| crystal | symmetry | method | theoretical least direct gap [eV] | density [g/cm³] | energy above competing phases [meV/atom] |
|---|---|---|---|---|---|
| Li2CdZn2Ge3P4S4 | P-4 | HSE | 2.20 | 3.64 | 46 |